Simulation summary

DFT (r2SCAN) run on Al2Ga2O9Sb2 (Pbam, no. 55), T/K = 600 finished: wavenumber below which modes carry 50% of the heat in a polycrystal with 100 nm grains = 100 cm^-1
DFT (r2SCAN) run on BiO6OsPb (P-31c, no. 163) finished: spin wave stiffness D = 1100 meV Å², micromagnetic exchange stiffness = 3.3 pJ/m
DFT (r2SCAN) run on AuRu3Y4 (P4/mmm, no. 123), 197Au nuclear gamma resonance (NGR) spectrum finished: Mössbauer quadrupole splitting of gold = -1.91 mm/s, V_zz(Au) = -18.1 ×10²¹ V/m², asymmetry parameter η of the Au EFG tensor = 0.00
r²SCAN + SOC run on MnNiSi (P-62m) finished: magneto-crystalline anisotropy energy density K_MCA = -0.13 MJ/m³, E_MAE = -0.029 meV per magnetic atom
DFT (r2SCAN) run on MnMoTiV (P4mm, no. 99) finished: spin-wave velocity v_sw (maximum) = 50 km/s
r²SCAN+rVV10 run on tetragonal AlInAs2 (001) [zincblende (100)] on cubic InAs (100), lattice match 4 finished: interface dipole Δ = 0.28 eV
DFT (r2SCAN) run on Li2O6OsTi (R3, no. 146), 189Os nuclear gamma resonance (NGR) spectrum finished: e²qQ for Os = 6.75 mm/s, V_zz(Os) = 9.48 ×10²¹ V/m², asymmetry parameter η of the Os EFG tensor = 0.29
DFT (r2SCAN) run on Au4InSn12 (Im-3, no. 204) finished: V_zz(Au) = 8.27 ×10²¹ V/m², asymmetry parameter η of the Au EFG tensor = 0.00, Au quadrupolar coupling constant C_Q (absolute value) = 109 MHz, highest nuclear quadrupole resonance frequency of gold = 54.7 MHz